DFT results

With r²SCAN+D3(BJ), we obtain for ordered ZrSe$_{1.25}$S$_{0.75}$ in Pm a mass density of 4.755 g/cm^3, an average nearest-neighbour interatomic distance of 2.609 Å, a lattice parameter a of 6.480 Å, a cell parameter along the b axis of 3.745 Å, a c lattice constant of 12.49 Å and a β (conventional cell) of 99.50 degrees.

With DFT (r2SCAN), we obtain for Pb$_2$TiTaO$_6$ in P4/mmm a mass density of 9.508 g/cm^3, an average nearest-neighbour interatomic distance of 2.140 Å, a lattice parameter a of 4.004 Å, a c lattice constant of 8.051 Å and a ⟨d$_{NN}$⟩ (Ta site, 6-fold coordination) of 1.999 Å.

With hybrid DFT (HSE06), we obtain for Be$_2$CuAlTe$_4$ in I$\bar{4}$2m a mass density of 5.159 g/cm^3, an average nearest-neighbour interatomic distance of 2.500 Å, a lattice parameter a of 5.826 Å, a c lattice constant of 11.74 Å and a ⟨d$_{NN}$⟩ (Al site, 4-fold coordination) of 2.613 Å.

Calculations on Cs$_2$SnIClBr$_2$ in Pm with hybrid DFT (HSE06) yield a mass density of 3.431 g/cm^3, an average nearest-neighbour interatomic distance of 3.075 Å, a lattice parameter a of 8.580 Å, a cell parameter along the b axis of 4.669 Å, a c lattice constant of 8.579 Å and a β (conventional cell) of 95.64 degrees.

Calculations on Ti$_5$Ga in Cmmm with DFT (PBEsol) yield a mass density of 5.333 g/cm^3, an average nearest-neighbour interatomic distance of 2.810 Å, a lattice parameter a of 3.982 Å, a cell parameter along the b axis of 12.19 Å, a c lattice constant of 3.966 Å and an average first-shell bond length around the Ti site of 2.936 Å.

With DFT (PBEsol), we obtain for SrRuCoO6 in P-31m a mass density of 4.938 g/cm^3, an average nearest-neighbour interatomic distance of 1.942 Å, a lattice parameter a of 5.066 Å and a c lattice constant of 10.40 Å.

Calculations on Mn$_4$Ni in I4/m with DFT (PBEsol) yield a mass density of 8.973 g/cm^3, an average nearest-neighbour interatomic distance of 2.399 Å, a lattice parameter a of 5.417 Å, a c lattice constant of 3.511 Å and a ⟨d$_{NN}$⟩ (Mn site, 8-fold coordination) of 2.427 Å.

Calculations on LiRuPb$_2$O$_6$ in R3 with DFT (r2SCAN) yield a mass density of 8.276 g/cm^3, an average nearest-neighbour interatomic distance of 2.024 Å, a lattice parameter a of 5.570 Å, a c lattice constant of 13.85 Å and a ⟨d$_{NN}$⟩ (Ru site, 6-fold coordination) of 1.941 Å.

With hybrid DFT (HSE06), we obtain for ordered Cd$_{0.25}$Hg$_{0.75}$S in P$\bar{4}$3m a mass density of 6.765 g/cm^3, an average nearest-neighbour interatomic distance of 2.555 Å, a lattice parameter a of 5.913 Å and a ⟨d$_{NN}$⟩ (Cd site, 4-fold coordination) of 2.550 Å.

Calculations on ErLuNi$_2$Ga$_4$ in Amm2 with DFT (PBEsol) yield a mass density of 9.421 g/cm^3, an average nearest-neighbour interatomic distance of 2.539 Å, a lattice parameter a of 6.586 Å, a cell parameter along the b axis of 4.046 Å, a c lattice constant of 9.770 Å and a ⟨d$_{NN}$⟩ (Er site, 13-fold coordination) of 3.020 Å.

With hybrid DFT (HSE06), we obtain for Ba2SrCaSe3S in C2/m (C2/m order with 50% unlike pairs) a mass density of 4.412 g/cm^3, an average nearest-neighbour interatomic distance of 3.102 Å, a lattice parameter a of 15.45 Å, a cell parameter along the b axis of 8.944 Å, a c lattice constant of 8.955 Å and a β (conventional cell) of 125.3 degrees.

Calculations on PtCuGaCd in F-43m with DFT (r2SCAN) yield a mass density of 11.90 g/cm^3, an average nearest-neighbour interatomic distance of 2.713 Å, a lattice parameter a of 6.266 Å and a ⟨d$_{NN}$⟩ (Cd site, 8-fold coordination) of 2.713 Å.

With DFT (r2SCAN), we obtain for CoPt3Mn4 in C2/m (remark: not the ground state) a mass density of 12.31 g/cm^3, an average nearest-neighbour interatomic distance of 2.635 Å, a lattice parameter a of 17.00 Å, a cell parameter along the b axis of 2.821 Å, a c lattice constant of 4.880 Å and a β (conventional cell) of 95.36 degrees.

Calculations on Na$_2$AuGaF$_6$ in C2/m with DFT (PBEsol) yield a mass density of 4.852 g/cm^3, an average nearest-neighbour interatomic distance of 2.002 Å, a lattice parameter a of 6.986 Å, a cell parameter along the b axis of 8.669 Å, a c lattice constant of 5.487 Å and a β (conventional cell) of 118.5 degrees.

Calculations on Pb$_2$Cd$_2$SnSe$_5$ in R3m (R3m site ordering, fraction of unlike pairs = 25%) with DFT (r2SCAN) yield a mass density of 7.267 g/cm^3 and an average nearest-neighbour interatomic distance of 2.936 Å.

Calculations on Ta$_3$Ag in Pm$\bar{3}$n with DFT (PBEsol) yield a mass density of 15.55 g/cm^3, an average nearest-neighbour interatomic distance of 2.666 Å, a lattice parameter a of 5.179 Å and a ⟨d$_{NN}$⟩ (Ag site, 12-fold coordination) of 2.895 Å.

With DFT (r2SCAN), we obtain for SrZrIrAl in F$\bar{4}$3m a mass density of 8.501 g/cm^3, an average nearest-neighbour interatomic distance of 2.934 Å, a lattice parameter a of 6.775 Å and a ⟨d$_{NN}$⟩ (Sr site, 8-fold coordination) of 2.934 Å.

With DFT (PBEsol), we obtain for TiFe$_3$Cd$_2$ in P4/mmm a mass density of 8.454 g/cm^3, an average nearest-neighbour interatomic distance of 2.615 Å, a lattice parameter a of 3.025 Å, a c lattice constant of 9.452 Å and a ⟨d$_{NN}$⟩ (Cd site, 8-fold coordination) of 2.746 Å.

Calculations on Zn$_7$PbSe$_7$Te in P3m1 with hybrid DFT (HSE06) yield a mass density of 5.479 g/cm^3, an average nearest-neighbour interatomic distance of 2.515 Å, a lattice parameter a of 4.097 Å, a c lattice constant of 28.05 Å and a ⟨d$_{NN}$⟩ (Pb site, 4-fold coordination) of 2.927 Å.

Calculations on AgSnBi in P4/nmm with DFT (r2SCAN) yield a mass density of 8.822 g/cm^3 and an average nearest-neighbour interatomic distance of 2.960 Å.

With DFT (PBEsol), we obtain for TiCo$_3$Ni$_2$ in Amm2 a mass density of 8.611 g/cm^3, an average nearest-neighbour interatomic distance of 2.441 Å, a lattice parameter a of 3.970 Å, a cell parameter along the b axis of 2.585 Å, a c lattice constant of 12.85 Å and a ⟨d$_{NN}$⟩ (Ti site, 12-fold coordination) of 2.517 Å.

With DFT (r2SCAN), we obtain for Ga4AlB3Sb8 in Pmm2 a mass density of 5.514 g/cm^3, an average nearest-neighbour interatomic distance of 2.474 Å, a lattice parameter a of 4.090 Å, a cell parameter along the b axis of 8.212 Å, a c lattice constant of 11.77 Å and an average first-shell bond length around the Sb site of 2.515 Å.

Calculations on ZrAuSn in Pnma with DFT (PBEsol) yield a mass density of 11.17 g/cm^3, an average nearest-neighbour interatomic distance of 2.788 Å, a lattice parameter a of 6.611 Å, a cell parameter along the b axis of 4.537 Å, a c lattice constant of 8.069 Å and a ⟨d$_{NN}$⟩ (Au site, 10-fold coordination) of 2.983 Å.

Calculations on BaAl$_2$ZrO$_6$ in R32 with hybrid DFT (HSE06) yield a mass density of 5.836 g/cm^3, an average nearest-neighbour interatomic distance of 1.990 Å, a lattice parameter a of 5.332 Å, a c lattice constant of 13.12 Å and a ⟨d$_{NN}$⟩ (Zr site, 3-fold coordination) of 2.056 Å.

Calculations on ordered Ca$_2$Cu$_4$Sn$_{0.5}$Ge$_{0.5}$As$_3$ in I$\bar{4}$2m with DFT (r2SCAN) yield a mass density of 6.076 g/cm^3, an average nearest-neighbour interatomic distance of 2.574 Å, a lattice parameter a of 5.853 Å, a c lattice constant of 20.89 Å and a ⟨d$_{NN}$⟩ (Sn site, 4-fold coordination) of 2.619 Å.

Calculations on Sr$_5$Pd in P4/mmm with DFT (r2SCAN) yield a mass density of 3.398 g/cm^3, an average nearest-neighbour interatomic distance of 3.629 Å, a lattice parameter a of 3.960 Å, a c lattice constant of 16.97 Å and a ⟨d$_{NN}$⟩ (Pd site, 8-fold coordination) of 3.298 Å.

With DFT (r2SCAN), we obtain for CuGeF6 in P3 a mass density of 4.396 g/cm^3, an average nearest-neighbour interatomic distance of 1.824 Å, a lattice parameter a of 4.949 Å and a c lattice constant of 13.37 Å.

Calculations on CaAgCl$_4$ in I4/mcm with DFT (r2SCAN) yield a mass density of 3.294 g/cm^3, an average nearest-neighbour interatomic distance of 2.526 Å, a lattice parameter a of 6.783 Å, a c lattice constant of 12.70 Å and an average first-shell bond length around the Cl site of 2.455 Å.

Calculations on ordered GaP$_{0.5}$Sb$_{0.5}$ in P3m1 (P3m1 site ordering, fraction of unlike pairs = 38%) with DFT (r2SCAN) yield a mass density of 4.969 g/cm^3, an average nearest-neighbour interatomic distance of 2.451 Å, a lattice parameter a of 4.086 Å and a c lattice constant of 27.01 Å.

With DFT (PBEsol), we obtain for Ni$_4$Zn$_3$ in I4/mmm a mass density of 8.901 g/cm^3, an average nearest-neighbour interatomic distance of 2.457 Å, a lattice parameter a of 2.583 Å, a c lattice constant of 24.10 Å and a ⟨d$_{NN}$⟩ (Zn site, 12-fold coordination) of 2.580 Å.

With DFT (r2SCAN), we obtain for ordered Cd$_{0.5}$Hg$_{0.5}$S$_{0.25}$Se$_{0.5}$Te$_{0.25}$ in Amm2 a mass density of 6.557 g/cm^3, an average nearest-neighbour interatomic distance of 2.639 Å, a lattice parameter a of 4.394 Å, a cell parameter along the b axis of 8.804 Å, a c lattice constant of 12.35 Å and a ⟨d$_{NN}$⟩ (Hg site, 4-fold coordination) of 2.702 Å.

With DFT (r2SCAN), we obtain for Mg$_2$ZrCu in Cmcm a mass density of 4.426 g/cm^3, an average nearest-neighbour interatomic distance of 2.674 Å, a lattice parameter a of 3.441 Å, a cell parameter along the b axis of 10.52 Å, a c lattice constant of 8.430 Å and a shortest distance between copper and a neighbouring atom of 2.665 Å.